{"formula": "Ca2Cu3AuSn4", "sg": "P-4m2", "xc": "DFT-r2SCAN", "g(E_F) [per eV per atom]": 0.35}
{"formula": "C₁₀H₁₆N₁₀S₂Zn", "sg": "C2/c, no. 15", "xc": "r²SCAN+rVV10", "m_e* at 7° from c [mₑ]": 6.0, "m_e* at 7° from the (100) plane normal [mₑ]": 16, "electron effective mass along b [mₑ]": 28}
{"formula": "LiInBr4", "sg": "P-42c", "xc": "r²SCAN+rVV10", "minimum lithium–bromine bond distance d_min [Å]": 2.51, "minimum indium–bromine bond distance d_min [Å]": 2.53}
{"formula": "Hf₅Ga₂Sb", "sg": "I4/mcm, no. 140", "xc": "DFT-r2SCAN", "number of electrons in occupied 5d states per Hf atom": 3.1, "hafnium 5d band centre (filled states only, Fermi level at zero) [eV]": -1.71, "number of electrons in occupied 4s states per Ga atom": 1.1, "gallium 4s band centre (filled states only, Fermi level at zero) [eV]": -6.74, "number of electrons in occupied 4p states per Ga atom": 2.4, "gallium 4p band centre (filled states only, Fermi level at zero) [eV]": -2.45}
{"formula": "Ti5Ni4P4", "sg": "I4/m", "xc": "DFT-r2SCAN", "C11 [GPa]": 335, "C12 [GPa]": 109, "C13 [GPa]": 140, "C33 [GPa]": 312, "C44 [GPa]": 126, "C66 [GPa]": 110}
{"formula": "InSb₄F₁₃", "sg": "I4̄, no. 82", "xc": "r²SCAN shifted to the HSE06 gap", "index of refraction at 589 nm for light polarized perpendicular to the c-axis": 1.75, "refractive index n_c at 589 nm": 1.78}
{"formula": "ZrNi₉Zn₂", "sg": "R3̄m, no. 166", "xc": "DFT-r2SCAN", "g(E_F) [per eV per atom]": 0.78}
{"formula": "Zn₄MnTe₅", "sg": "Cm, no. 8", "xc": "r²SCAN+rVV10", "splitting between the top valence band and the next same-spin band [eV]": 0.01}
{"formula": "C₈H₆O₅Zn", "sg": "C2/c, no. 15", "xc": "r²SCAN+rVV10", "effective mass m_n* for electrons 6° away from the a axis [mₑ]": 9.1, "electron effective mass along b [mₑ]": 12, "effective mass of electrons at an angle of 6° to the normal of the ab plane [mₑ]": 16}
{"formula": "Co3InSn5", "sg": "P6/mmm", "xc": "DFT-r2SCAN", "shortest Co–Co bond length [Å]": 2.62, "minimum cobalt–tin bond distance d_min [Å]": 2.62, "minimum indium–tin bond distance d_min [Å]": 3.47}
{"formula": "Rb₂Nb₃Cl₉", "sg": "C2/m, no. 12", "xc": "r²SCAN+rVV10", "hole effective mass at 14° from the a* axis [mₑ]": 7.2, "m_h* (∥ b) [mₑ]": 9.5, "hole effective mass at 14° from the c axis [mₑ]": 29}
{"formula": "LiMg2Ir", "sg": "Fm-3m", "case": "193Ir Mössbauer spectrum", "xc": "DFT-r2SCAN", "Ir IS vs. Ir metal [mm/s]": 1.03, "QS(Ir) [mm/s]": 0.00}
{"formula": "FeNi₃", "sg": "P4/mmm, no. 123", "xc": "DFT-r2SCAN", "d ln M/d ln V": 0.79, "B [GPa]": 202}
{"formula": "Na₂Cu(OH)₄", "sg": "Pna2₁, no. 33", "xc": "r²SCAN+U", "magnetization [T]": 0.12}
{"formula": "CaAt₂", "sg": "P3̄m1, no. 164", "xc": "r²SCAN+rVV10", "splitting of the top two valence bands [eV]": 0.07}
{"formula": "Sc₂MgO", "sg": "R3m, no. 160", "xc": "DFT-r2SCAN", "minimum scandium–oxygen bond distance d_min [Å]": 2.21, "shortest Mg–Mg bond length [Å]": 3.22}
{"formula": "NpTaO5", "sg": "C2/c", "xc": "r²SCAN+U", "minimum tantalum–oxygen bond distance d_min [Å]": 1.94, "minimum neptunium–oxygen bond distance d_min [Å]": 1.95}
{"formula": "ternary skutterudite Ge₃Ir₂Se₃", "xc": "r²SCAN shifted to the HSE06 gap", "index of refraction at 589 nm for light polarized perpendicular to the c-axis": 4.07, "refractive index n_c at 589 nm": 4.10}
{"formula": "CrNi₅Sb", "sg": "P4/mmm, no. 123", "xc": "DFT-r2SCAN", "μ_Cr [μB]": 2.49}
{"formula": "C10H6I2", "sg": "Cc", "xc": "r²SCAN+rVV10", "minimum carbon–hydrogen bond distance d_min [Å]": 1.08, "shortest C–C bond length [Å]": 1.38, "minimum carbon–iodine bond distance d_min [Å]": 2.07}
{"formula": "C14H8Cl2N2O2", "sg": "P21/c", "xc": "r²SCAN+rVV10", "magnitude of the N quadrupole coupling constant [MHz]": 5.40, "highest pure quadrupole resonance frequency of nitrogen [MHz]": 4.53, "zz component of the Cl electric-field-gradient tensor in its principal axis system [×10²¹ V/m²]": 29.8, "EFG asymmetry (Cl)": 0.32, "magnitude of the Cl quadrupole coupling constant [MHz]": 58.8, "highest pure quadrupole resonance frequency of chlorine [MHz]": 29.9}
{"formula": "AgPdGaO₄", "sg": "Imma, no. 74", "xc": "DFT-r2SCAN", "formation energy from the elements [eV per atom]": -1.0}
{"formula": "Cr₁₂BP₃", "sg": "P1, no. 1", "xc": "DFT-r2SCAN", "zz component of the B electric-field-gradient tensor in its principal axis system [×10²¹ V/m²]": -0.43, "EFG asymmetry (B)": 0.28, "magnitude of the B quadrupole coupling constant [MHz]": 0.419, "highest pure quadrupole resonance frequency of boron [MHz]": 0.212}
{"formula": "C₆H₁₄N₈O₄S₂", "sg": "C2/c, no. 15", "xc": "r²SCAN+rVV10", "theoretical VBM–CBM gap [eV]": 3.7}
{"formula": "Sr₉In₃O₂", "sg": "P3̄m1, no. 164", "xc": "DFT-r2SCAN", "zz component of the O electric-field-gradient tensor in its principal axis system [×10²¹ V/m²]": -0.01}
{"formula": "CeY₂PuO₈", "sg": "Pmmm, no. 47", "xc": "r²SCAN+U", "average atomic basin volume of cerium from Bader analysis [Å3]": 15.0, "average atomic basin volume of yttrium from Bader analysis [Å3]": 11.8, "average atomic basin volume of plutonium from Bader analysis [Å3]": 13.5, "average atomic basin volume of oxygen from Bader analysis [Å3]": 12.6}
{"formula": "ZrP₂S₆", "sg": "P4₂/m, no. 84", "xc": "r²SCAN + spin-orbit coupling", "electronic band gap at the r2SCAN+SOC level [eV]": 1.89}
{"formula": "Ag₂PbMnF₈", "sg": "P2/m, no. 10", "xc": "r²SCAN+U", "number of electrons in occupied 4d states per Ag atom": 9.9, "VBM-referenced center of mass of the occupied Ag 4d partial DOS [eV]": -1.09, "number of electrons in occupied 6s states per Pb atom": 1.9, "VBM-referenced center of mass of the occupied Pb 6s partial DOS [eV]": -5.86, "number of electrons in occupied 6p states per Pb atom": 0.6, "VBM-referenced center of mass of the occupied Pb 6p partial DOS [eV]": -4.35}
{"formula": "Ca2Ni3RhAs4", "sg": "P-4m2", "xc": "DFT-r2SCAN", "theoretical VBM–CBM gap [eV]": 0.0}
{"formula": "Y₃Mg₂RhIr₂Zn", "sg": "Amm2, no. 38", "xc": "DFT-r2SCAN", "remark": "metallic, and in good metals electrons carry most of the heat", "bulk-to-shear modulus ratio": 2.62, "speed of sound (longitudinal) [km/s]": 4.36, "transverse speed of sound [km/s]": 2.19, "average acoustic velocity [km/s]": 2.46, "Debye characteristic temperature [K]": 270, "κ_L,min [W m-1 K-1]": 0.66}
{"formula": "CeErTe3", "sg": "Cmcm", "xc": "r²SCAN+rVV10", "total magnetization excluding the 4f moments of erbium [μB per formula unit]": 0.00}
{"formula": "ZnGeSe2", "sg": "P3m1", "xc": "r²SCAN+rVV10", "hole effective mass in the ab plane [mₑ]": 0.60, "c-axis hole effective mass [mₑ]": 0.66}